| Formula | Method | Remark | Minimum adatom–Ag distance in the ground-state adsorption geometry [Å] | zad − z_top(clean) at the lowest-energy site [Å] | net Bader charge at the lowest-energy adsorption site [e] | Unsigned Hirshfeld spin moment of the adatom in its ground-state adsorption site [μ_B] |
|---|---|---|---|---|---|---|
| isolated Ru adatom on two pseudomorphic Ag layers grown on Ru(0001) | r²SCAN+rVV10 | the adatom is metastable, as it's lower once it enters or rearranges the surface; the added element's arrangement is assumed | 2.68 | 2.12 | 0.18 | 2.74 |